First-principles data

According to PBEsol on HSE06 geometries, a Ca substitutional on Al adjacent to a Ca substitutional on Al in wurtzite aluminium nitride [No. 186] (charge +1, spin 3/2, about C1 symmetry, nucleus: Al with 4 N at 1.86 to 1.89 Å, 1.86 Å from the atom with the most spin) (remark: the ground state is unsure; the isotropic part lacks core polarization) has an a_iso(²⁷Al) of -7.28 MHz and a ²⁷Al anisotropic hyperfine constant b (A∥ = a + 2b) of 0.24 MHz.

According to PBEsol on HSE06 geometries, C on Al's site next to Zr on Al's site in α-Al2O3 [R-3c] (charge -1, spin 1/2, about C1 symmetry, nucleus: Al with 6 O at 1.81 to 2.04 Å, 3.13 Å from the atom with the most spin) (remark: this charge is never the stable one; the isotropic part lacks core polarization) has an a_iso(²⁷Al) of 22.4 MHz and a ²⁷Al anisotropic hyperfine constant b (A∥ = a + 2b) of 1.85 MHz.